Calculated properties

formula & symmetry & case & theory & remark & result \\
\hline
Pd(IO3)2 & Pbca & - & r²SCAN+rVV10 & - & exfoliation energy (E$_{exf}$) 49.5 meV/Å^2; exfoliation energy per atom 96 meV/atom; ionization potential of the 2D sheet 5.85 eV \\
MgAl$_2$S$_4$ & No. 166 & V$_{S}$ center, growth environment most conducive to this defect, lattice site 6c (0, 0, 0.3) & r²SCAN+rVV10 with HSE06 band edges & further charges may be stable & defect formation enthalpy with the Fermi energy at midgap 1.14 eV \\
RuIrPdPt & P4mm & (001) surface, ending in Pt over Ru & r²SCAN & - & vacuum work function 5.23 eV \\
wurtzite ZnO & - & interstitial S (S$_{i}$) diffusion, neutral & RPA+ on r²SCAN's orbitals & this method missed its lab check & energy barrier for migration in three dimensions 0.80 eV \\
RbUO$_3$Cl & No. 11 & (001) surface plane, outermost layer Cl, subsurface RbO, from the bulk band edges & HSE & - & EA 4.18 eV \\
ErPS & No. 62 & (001) surface plane, outermost layer 2 S, subsurface Er & r²SCAN & 4f levels left out & calculated forbidden gap width at the crystal surface 0.23 eV \\
YMoN3 & C2/c & (110) surface, ending in half a plane of N over Y, from the bulk band edges & HSE & - & EA 3.31 eV \\
marcasite FeTe$_2$ & - & F$_{Te}$ center, at the chemical potential limit most favorable to the defect & r²SCAN with HSE06 band edges & further charges may be stable & defect formation enthalpy with the Fermi energy at midgap 2.57 eV \\
24R-SiC & No. 160 & B$_{C}$ center, 3a position with (x, y, z) = (0, 0, 0.24) & r²SCAN with HSE06 band edges & - & zero-phonon line energy E$_{ZPL}$ for capture of an electron by the defect with charge 0 1.61 eV; Franck–Condon shift for electron capture at charge 0 0.33 eV; average phonon energy for electron capture in charge state 0 93 meV; Huang–Rhys factor S (lower bound, electron capture, q = 0) 3.5; classical ΔE$_b$ for nonradiative electron capture at charge 0 1.24 eV; emission maximum assuming radiative electron capture by a center of charge 0 1.28 eV \\
TlLuTe$_2$ & No. 166 & Te$_{i}$ center, at the chemical potential limit most favorable to the defect & r²SCAN+rVV10 with HSE06 band edges & - & defect formation energy ΔH$_D$,q (q = +1, E$_F$ = E$_V$) 2.40 eV; defect formation energy ΔH$_D$,q (q = 0, E$_F$ = E$_V$) 1.83 eV; defect formation energy ΔH$_D$,q (q = -1, E$_F$ = E$_V$) 2.42 eV; defect formation energy ΔH$_D$,q (q = -2, E$_F$ = E$_V$) 3.09 eV \\
olivine-type Ca$_2$SiSe$_4$ & - & Si$_{i}$ center & r²SCAN+rVV10 with HSE06 band edges & - & zero-phonon line energy E$_{ZPL}$ for capture of an electron by the defect with charge +2 1.87 eV; Franck–Condon shift for electron capture at charge +2 0.37 eV; average phonon energy for electron capture in charge state +2 23 meV; Huang–Rhys factor S (lower bound, electron capture, q = +2) 15.9; classical ΔE$_b$ for nonradiative electron capture at charge +2 1.51 eV; emission maximum assuming radiative electron capture by a center of charge +2 1.50 eV \\
CdGaAsS & No. 160 & V$_{S}$ center & DD-RSH-CAM & - & charge-state transition level (+2/0) referenced to the VBM 0.54 eV; charge-state transition level (+2/0) under the CBM 1.09 eV \\
monoclinic Ga$_2$O$_3$ & - & Ca$_{Ga}$-Ga$_{i}$ pair & PBE0 & - & charge-state transition level (+2/0) referenced to the VBM 4.38 eV \\
Ca2NI & P63/mmc & (10-12) surface, ending in half a plane of Ca over CaI, from the bulk band edges & r²SCAN & - & valence band maximum below the vacuum level 3.75 eV \\
kesterite-type Ag2ZnGeS4 & - & Li_{Zn}, under the most favorable growth conditions for the defect & r²SCAN with HSE06 band edges & - & defect formation energy ΔH$_D$,q (q = 0, E$_F$ = E$_V$) 0.95 eV; defect formation energy ΔH$_D$,q (q = -1, E$_F$ = E$_V$) 1.03 eV \\
cubic Zr$_2$C & No. 227 & (110) surface plane, outermost layer Zr, subsurface C & r²SCAN & - & vacuum work function 2.82 eV \\
Cs2CrH4F10 & P21/c & (10-1) surface, ending in F over F and H, from the bulk band edges & r²SCAN+U & - & EA 6.82 eV \\
zincblende GaSb & - & interstitial He (He$_{i}$) diffusion, neutral & r²SCAN & - & 3D migration energy barrier E$_m$ 0.58 eV \\
Ac$_3$Si$_2$S$_8$I & No. 15 & - & r²SCAN+rVV10 & - & convex hull distance ΔE$_{hull}$ 0.0 meV/atom; cohesive energy per atom 5.23 eV per atom; ρ$_{calc}$ 5.03 g/cm3; DFT+SOC formation energy -1.849 eV per atom \\
diamond-cubic Si & - & interstitial Ca (Ca$_{i}$) diffusion, +2 charge state & HSE & - & 3D migration energy barrier E$_m$ 1.64 eV \\
Sr2CaSbN & P4/mmm & (100) surface, ending in half a plane of SrCaN over SrSb, from the bulk band edges & r²SCAN+rVV10 & - & EA 1.70 eV \\
Zn3O(SO4)2 & P21/m & N on O's site, site 2e at 0.13 0.25 0.01, in the growth that favours it most & r²SCAN with HSE06 band edges & - & defect formation enthalpy with the Fermi energy at midgap 3.18 eV \\
rocksalt MnO & No. 225 & Mn and O on each other's sites, charge: 0 & r²SCAN+U & ends as another defect, in which an exchanged atom lies far from the site that it was given & formation energy of a pair of neighbouring anti-site defects 11.20 eV \\
NaC$_3$H$_2$O$_3$N$_3$·H$_2$O & No. 2 & - & r²SCAN+rVV10 & - & monolayer electron affinity χ 2.27 eV; vertical distance between the top and bottom atoms of a layer 8.79 angstrom; bulk layer spacing d 8.97 angstrom; distance of closest approach between atoms of different layers 1.73 angstrom \\